First-principles data

r2SCAN meta-GGA gives ScBaSiF in P4/nmm, no. 129 (biaxial ε_∥ = -1.5%, (100) plane) a strain energy of 3.217 meV/atom and an average in-plane stress (tensile positive) of -1.390 GPa.
PET-OMAD-S (machine-learned potential) gives AlB4N3P2 in R3m, no. 160 (-3% biaxial strain parallel to (0001), zero out-of-plane strain) a strain energy of 28.06 meV/atom and an average in-plane stress (tensile positive) of -17.59 GPa.
r2SCAN+D3(BJ)+SOC gives BaHgSe2 in Amm2 (+1% uniaxial strain along [100]) a strain energy of 0.502 meV/atom and a σ (uniaxial, tension positive) of 0.518 GPa.
DFT (PBEsol) predicts that Cu2HgSnS4 in I-42m (-0.8% uniaxial strain along [100]) has a strain energy of 0.173 meV/atom and a σ (uniaxial, tension positive) of -0.324 GPa.